Simulation summary

crystal; method; activation barrier from the adsorbed reactant [eV]
CH2NC* → CHNC* + H* on the Sc/Si-terminated ScSi(010) surface (lattice constants c < a < b); RPBE//rev-vdW-DF2; 1.14